With r²SCAN, we obtain for the (211) surface of ScPdAuGa in F-43m a surface energy γ of 1.28 J m-2.

With r²SCAN, we obtain for the (10-2) surface of monoclinic Al2BeInN5Si in #4 a surface energy γ of 2.02 J m-2.

Calculations on the (10-11) surface of CSiTi2 MAX phase with r²SCAN yield a surface energy γ of 2.26 J m-2.

With r²SCAN+rVV10, we obtain for the (21-31) surface of rhombohedral Mn4NbSc in #160 a surface energy γ of 2.20 J m-2.

With r²SCAN, we obtain for the (10-11) surface of rhombohedral GeS2Se in #148 a surface energy γ of 0.18 J m-2.

Calculations on the (02-21) surface of rhombohedral GeMo2Ti6 in #148 with r²SCAN yield a surface energy γ of 2.10 J m-2.

Calculations on the (101) surface of orthorhombic BiMoNb5Sb in #25 with r²SCAN yield a surface energy γ of 1.99 J m-2.

Calculations on the (0001) surface of trigonal As6I2MgO18Sr3 in #143 with r²SCAN+rVV10 yield a surface energy γ of 0.13 J m-2.

Calculations on the (011) surface of orthorhombic Hg2Rb3 in #71 with r²SCAN (remark: perhaps lowered by a distortion) yield a surface energy γ of 0.15 J m-2.

With r²SCAN, we obtain for the (401) surface of orthorhombic B2Be3C in #62 a surface energy γ of 1.14 J m-2.

With r²SCAN, we obtain for the (110) surface of cubic Ir4ZnZr3 in #229 a surface energy γ of 1.40 J m-2.

With r²SCAN, we obtain for the (010) surface of triclinic Cs12O3P4S8Se5 in #1 a surface energy γ of 0.17 J m-2.

Calculations on the (10-1) surface of monoclinic As4Te4 in #14 with r²SCAN+rVV10 yield a surface energy γ of 0.22 J m-2.

With GGA-PBEsol, we obtain for the (113) surface of tetragonal Hf2Ni9Sn in #123 (no spin) a surface energy γ of 2.17 J m-2.

Calculations on the (110) surface of L10 MnGa in P4/mmm with r²SCAN yield a surface energy γ of 1.31 J m-2.

Calculations on the (100) surface of monoclinic B4BeC4Mg in #8 with r²SCAN+rVV10 (remark: may be polar) yield a surface energy γ of 1.65 J m-2.

Calculations on the (011) surface of orthorhombic BaGeLi2 in #59 with r²SCAN yield a surface energy γ of 0.49 J m-2.

With r²SCAN+rVV10, we obtain for the (001) surface of NaCdInBi2 in P2/m a surface energy γ of 0.35 J m-2.

Calculations on the (112) surface of monoclinic Cr2H5Mn3 in #12 with r²SCAN yield a surface energy γ of 1.32 J m-2.

Calculations on the (211) surface of tetragonal Co2Ga4Ni in #139 with r²SCAN yield a surface energy γ of 1.45 J m-2.

Calculations on the (10-11) surface of rhombohedral CoPd3S in #167 with r²SCAN yield a surface energy γ of 1.09 J m-2.

Calculations on the (111) surface of cubic CoInRh2 in #225 with r²SCAN yield a surface energy γ of 1.97 J m-2.

With r²SCAN, we obtain for the (001) surface of monoclinic AsCd3Cr8InS12Se3 in #6 (remark: may be polar) a surface energy γ of 0.79 J m-2.

Calculations on the (011) surface of CdZnSb2 in P21/m with r²SCAN (remark: perhaps lowered by a distortion) yield a surface energy γ of 0.31 J m-2.

With r²SCAN, we obtain for the (210) surface of CsBH4 in F-43m a surface energy γ of 0.15 J m-2.

Calculations on the (110) surface of Mn2HfAl in Fm-3m with r²SCAN yield a surface energy γ of 1.70 J m-2.

With r²SCAN+rVV10, we obtain for the (111) surface of Bi2Mg9Te6 in I213 a surface energy γ of 0.40 J m-2.

With GGA-PBEsol, we obtain for the (101) surface of orthorhombic BFe2Mn in #62 a surface energy γ of 3.28 J m-2.

With r²SCAN+U, we obtain for the (001) surface of orthorhombic MnO4Ti in #31 a surface energy γ of 1.27 J m-2.

With r²SCAN, we obtain for the (20-21) surface of hexagonal Co3Si in #194 a surface energy γ of 2.02 J m-2.

Calculations on the (121) surface of La2Re3O9 in Imma with r²SCAN yield a surface energy γ of 1.12 J m-2.

With r²SCAN, we obtain for the (110) surface of cubic AlFeH6Na in #216 (no spin) (remark: perhaps lowered by a distortion) a surface energy γ of 0.53 J m-2.